Calculated properties

[r²SCAN+D3(BJ)] orthorhombic Cu2SeBr2 (Pmmm), at 2 GPa: volume = 24 Å^3/atom
[LDA] monoclinic ordered Al0.25Ga0.75P (Cm): volume = 20 Å^3/atom
[PBEsol] tetragonal Sr2ZrTiO6 (P4/mmm): volume = 13 Å^3/atom
[r²SCAN+D4] cubic CsKSe (F-43m): volume = 44 Å^3/atom